1. zinc silicon nitride (#160), neutral Zn self-interstitial, 28-atom cell, from the pure elements: DFT (LDA) (remark: doubtful: it includes the strain energy of another functional's geometry) formation energy 4.90 eV
2. Ba₃LaTe₄ (#65): vdW-DF-cx density of states within about 0.4 eV of the Fermi level 0.442 states/eV per atom
3. barium metatantalate (#12), (110)-oriented surface, 14.3 Å film: hybrid DFT (HSE06) electron affinity 1.82 eV
4. Co3Zn (P4/mmm), (110) surface, 7.1 Å film: hybrid DFT (HSE06) (remark: doubtful: the cells may be in different spin or electronic states, so their differences needn't come from the stated change) density of states within about 0.2 eV of the Fermi level 0.263 states/eV per atom, spin polarisation near the Fermi level 14.03 %, largest spin moment on one atom 2.258 μB
5. Ni₃Sb (#139): TASK density of states within about 0.4 eV of the Fermi level 0.698 states/eV per atom
6. CsBrF6 (R-3m), (11-20) surface, 5.8 Å film: DFT (r2SCAN) surface energy 0.10 J/m2
7. Ta₄CoP (#97), neutral missing P atom, 24-atom cell: DFT (r2SCAN) density of states within about 0.4 eV of the Fermi level 0.815 states/eV per atom
8. trititanium aluminide (#139), (100)-oriented surface, 5.9 Å film: DFT (r2SCAN) surface energy 1.98 J/m2
9. ordered Sn₀.₅Ge₀.₅ (#115), Sb atom occupying a Ge lattice site (next to 2 Ge and 2 Sn), 1 in 16: DFT (PBEsol) substitution energy 0.19 eV
10. Mg₄Al₂Ta₂SeN₇ (#8), close pair: DFT (r2SCAN) interaction energy of the pair (negative for attraction) 0.507 eV
11. Ca2CoTeO6 (P21/c), (010) surface, 11.2 Å film: WC largest spin moment on one atom 2.775 μB
12. BaCa₂MgSe₄ (#63), I atom occupying a Se lattice site (next to 2 Mg), 12.5% I: MS1 net spin moment of the cell 0.966 μB, largest spin moment on one atom 0.065 μB
13. BaCuZnAl (#160), neutral Zn-on-Cu antisite, 32-atom cell: DFT (PBEsol) density of states within about 0.4 eV of the Fermi level 0.571 states/eV per atom
14. Ca₂Ni₃GaGe₄ (#115), neutral missing Ni atom (4-fold site), 30-atom cell: DFT (r2SCAN) mean outward shift of the defect site's first shell of neighbours 0.129 Å, largest shift of a host atom 0.176 Å
15. In2BiSbTe4 (P2/m), neutral Bi vacancy, 32-atom cell, from the pure elements: DFT (PBEsol) (remark: doubtful) formation energy 0.43 eV
16. ordered GeS₀.₂₅Se₀.₇₅ (#4): r2SCAN+rVV10 lattice constant a 7.495 Å, lattice constant b 4.528 Å, lattice constant c 11.49 Å
17. ordered Pd₅Se₀.₅S₀.₅ (#2): DFT (r2SCAN) density of states within about 0.4 eV of the Fermi level 0.762 states/eV per atom, shear modulus (Hill average) 35.27 GPa, Young's modulus (Hill average) 98.36 GPa, Poisson's ratio (Hill average) 0.395, longitudinal speed of sound in a polycrystal 4.340 km/s, transverse speed of sound in a polycrystal 1.812 km/s
18. V3Te2 (I4/mmm), P substituting for Te, 1 in 10: rev-vdW-DF2 density of states within about 0.4 eV of the Fermi level 0.763 states/eV per atom
19. Hf₂ZrSe₄Te₂ (#8): PET-OMAD-S (machine-learned potential) (remark: doubtful: it includes the strain energy of another functional's geometry) formation energy -1.16 eV/atom
20. MgFe₆P₄ (#187), As atom occupying a P lattice site (6-fold site), 1 in 12: PET-OMAD-S (machine-learned potential) substitution energy 1.25 eV
21. YLu₃Zn₄P₄O₄ (#6): MACE-MPA-0+D3(BJ) (machine-learned potential) bulk modulus 115 GPa
22. Sc₃In₂AlN₆ (#25): hybrid DFT (HSE06) calculated widest gap near the Fermi level 2.457 eV, calculated gap between filled and empty levels 2.457 eV
23. Ti3InAl2 (P4/mmm), (101) surface, 8.4 Å film: r2SCAN+D3(BJ)-ATM work function 3.84 eV
24. Fe₄CoPt₂Ni (#99), (110)-oriented surface, 9.4 Å film: hybrid DFT (HSE06) net magnetic moment 2.10 μB/atom
25. CdHgZn₂S₃Se (#8): hybrid DFT (HSE06) bulk modulus 63 GPa
26. PtPd₃Te₈ (#12), Br atom occupying a Te lattice site (site 2 of 3), 1 in 24: r2SCAN-L (remark: doubtful: it includes the strain energy of another functional's geometry) substitution energy -0.15 eV
27. LiSnBr₃ (#2), Se atom occupying a Br lattice site (next to 1 Li), 1 in 18: DFT (r2SCAN) lattice constant a 4.451 Å, lattice constant b 6.943 Å, lattice constant c 10.13 Å, change in volume per atom -2.718 %
28. In₈Te₃Se₄S (#156), Bi atom occupying a Se lattice site (site 3 of 4), 1 in 12: rVV10 (remark: doubtful) net spin moment of the cell 0.387 μB, largest spin moment on one atom 0.046 μB
29. InGa₃N₂Sb₂ (#8), (010)-oriented surface, 7.6 Å film: DFT (r2SCAN) ionization energy 4.99 eV
30. TlCrVI₆ (#149), (11-20)-oriented surface, 3.5 Å film: DFT (r2SCAN) (remark: doubtful: a label or description may not fit the structure that was computed) ionization energy 5.63 eV
31. TiMo₃Ge₇Si (#6): r2SCAN+SOC density of states within about 0.4 eV of the Fermi level 0.384 states/eV per atom
32. AuAl (Pnma): MS-PBEl density of states within about 0.4 eV of the Fermi level 0.233 states/eV per atom